DFT results

Compound, Symmetry, System, Theory, Remark, Result, lab value
Al2GeSiY2, C2/m, 2/2 SL, LDA, -, density of electronic states g(E) within roughly 0.4 eV on either side of the Fermi level 0.289 states/eV per atom, -
GaLaPd2Sb, Pma2, 2/2 SL, optB88-vdW, -, density of electronic states g(E) within roughly 0.4 eV on either side of the Fermi level 0.528 states/eV per atom, -
Zr2CN, P-6m2, -, r²SCAN, -, density of electronic states g(E) within roughly 0.4 eV on either side of the Fermi level 0.240 states/eV per atom, -
A15 GeNb3, -, -, PBEsol, doubtful, density of electronic states g(E) within roughly 0.4 eV on either side of the Fermi level 1.032 states/eV per atom, -
CRu3Zr, Pm-3m, -, MS2, -, density of electronic states g(E) within roughly 0.4 eV on either side of the Fermi level 0.332 states/eV per atom, -
MoReS2SeTe, Pm, 2/2 SL, LDA, -, density of electronic states g(E) within roughly 0.4 eV on either side of the Fermi level 0.417 states/eV per atom, -
Ge2NbSi6TaW2, Pm, 1/1 SL, r²SCAN, -, density of electronic states g(E) within roughly 0.4 eV on either side of the Fermi level 0.237 states/eV per atom, -
Ni2PtRuSi4, Pm, -, revPBE, -, density of electronic states g(E) within roughly 0.4 eV on either side of the Fermi level 0.322 states/eV per atom, -
C4TaTiV2, P2/c, 2/2 SL, PBEsol, "doubtful: the average over energy may be far from the value at the Fermi level itself, and can even change the other way", density of electronic states g(E) within roughly 0.4 eV on either side of the Fermi level 0.421 states/eV per atom, -
BaNi2P2, I4/mmm, -, PBE, -, density of electronic states g(E) within roughly 0.4 eV on either side of the Fermi level 0.724 states/eV per atom, -
NbSc2Si4V, Pm, 1/1 SL, revPBE, -, density of electronic states g(E) within roughly 0.4 eV on either side of the Fermi level 0.454 states/eV per atom, -
AlCCrNb, P6_3mc, -, PBEsol, -, density of electronic states g(E) within roughly 0.4 eV on either side of the Fermi level 0.580 states/eV per atom, -
CNNbTa, Pmm2, 1/1 SL, PBEsol, -, density of electronic states g(E) within roughly 0.4 eV on either side of the Fermi level 0.488 states/eV per atom, -
cubic Laves phase Ir2Zr, -, -, PBE, -, density of electronic states g(E) within roughly 0.4 eV on either side of the Fermi level 0.924 states/eV per atom, -
Fe2GeSiTm, I4mm, 1/1 SL, PBE, doubtful, density of electronic states g(E) within roughly 0.4 eV on either side of the Fermi level 1.871 states/eV per atom, -
SnMoNi6, Pmm2, 1 + 1 superlattice, LDA (VWN), -, density of electronic states g(E) within roughly 0.4 eV on either side of the Fermi level 0.828 states/eV per atom, -
Al2CGa2O2Si, P3m1, 2/2 SL, PW91, -, density of electronic states g(E) within roughly 0.4 eV on either side of the Fermi level 0.238 states/eV per atom, -
HfTiCN, P-6m2, 4 + 4 superlattice, LDA, -, density of electronic states g(E) within roughly 0.4 eV on either side of the Fermi level 0.258 states/eV per atom, -
Pt, -, -, MS2, -, density of electronic states g(E) within roughly 0.4 eV on either side of the Fermi level 1.452 states/eV per atom; direction-averaged ωp 9.026 eV; directionally averaged resistivity–mean free path product 3.482 10⁻¹⁶ Ω m², plasma energy 5.1 eV
N2TiZr, P-6m2, 1/1 SL, r²SCAN, -, density of electronic states g(E) within roughly 0.4 eV on either side of the Fermi level 0.296 states/eV per atom, -
Ag2CoMnO4, P-3m1, 1/1 SL, WC, -, density of electronic states g(E) within roughly 0.4 eV on either side of the Fermi level 0.345 states/eV per atom; spin polarisation in the vicinity of the Fermi level -53.92 %; maximum spin magnetic moment on a single atom 2.056 μ_B, -
CNTaW, Pmm2, -, r²SCAN, -, density of electronic states g(E) within roughly 0.4 eV on either side of the Fermi level 0.097 states/eV per atom, -
C2N2NbTaW2, Pmm2, 1/1 SL, r²SCAN, -, density of electronic states g(E) within roughly 0.4 eV on either side of the Fermi level 0.117 states/eV per atom, -
LiMg, P-6m2, 3/3 SL, PBE, -, density of electronic states g(E) within roughly 0.4 eV on either side of the Fermi level 0.420 states/eV per atom, -
In2PSb, R3m, -, LDA+SOC, -, density of electronic states g(E) within roughly 0.4 eV on either side of the Fermi level 0.083 states/eV per atom, -
Ba2TaSnO6, P4/mmm, -, PBEsol, -, density of electronic states g(E) within roughly 0.4 eV on either side of the Fermi level 0.174 states/eV per atom, -
CaFeO2, P4/mmm, -, revPBE, -, density of electronic states g(E) within roughly 0.4 eV on either side of the Fermi level 0.431 states/eV per atom; spin polarisation in the vicinity of the Fermi level -56.98 %; maximum spin magnetic moment on a single atom 2.666 μ_B, -
CoHfPZr, P-1, 2/2 SL, WC, -, density of electronic states g(E) within roughly 0.4 eV on either side of the Fermi level 0.794 states/eV per atom, -
SrPt2, Fd-3m, -, WC, doubtful, density of electronic states g(E) within roughly 0.4 eV on either side of the Fermi level 0.560 states/eV per atom, -
C2Nb2STa2Te, Pmm2, 3/3 SL, PBE, "doubtful: the average over energy may be far from the value at the Fermi level itself, and can even change the other way", density of electronic states g(E) within roughly 0.4 eV on either side of the Fermi level 0.283 states/eV per atom, -
AgAu, P3m1, 2 + 2 superlattice, PBE, doubtful, density of electronic states g(E) within roughly 0.4 eV on either side of the Fermi level 0.272 states/eV per atom, -
Al2AsGa2N2P, Pm, 3/3 SL, revPBE+D3(BJ), -, density of electronic states g(E) within roughly 0.4 eV on either side of the Fermi level 0.100 states/eV per atom, -